DFT results

PBE0-D3(BJ) run on gas-phase reaction Cu(hfac)(vtms) → Cu(hfac) + vtms, hfac: hexafluoroacetylacetonate, vtms: vinyltrimethylsilane, SiC5H12 (remark: not checked against measurements) finished: ΔrH(298 K) = 181.5 kJ mol⁻¹, entropy change on reaction at a temperature of 298 K and a pressure of 1 bar = 186 J/(mol K)
ωB97M-V//ωB97X-D3(BJ) run on vapor-phase conversion of SiCl4 and Si2H6 into SiHCl3 and SiH3SiH2Cl by exchange of ligands (remark: not checked against measurements) finished: ΔrH(298 K) = 2.3 kJ mol⁻¹, ΔGr at 1 bar and 100 °C = -8.9 kJ mol⁻¹, ΔGr at 1 bar and 200 °C = -11.7 kJ mol⁻¹, ΔGr at 1 bar and 300 °C = -14.4 kJ mol⁻¹, ΔGr at 1 bar and 400 °C = -17.0 kJ mol⁻¹
PW6B95-D3(BJ)//ωB97X-D3(BJ) run on Al(CH3)2 + HCl abstraction channel of the gas-phase Cl + AlH(CH3)2 reaction finished: ΔrH(298 K) = -78.6 kJ mol⁻¹
r2SCAN+rVV10//PBE0-D3(BJ) run on gas-phase reaction Rh(CH2CHCH2)(CO)2 → Rh(CO)2 + CH2CHCH2 (remark: not checked against measurements) finished: ΔrH(298 K) = 314.1 kJ mol⁻¹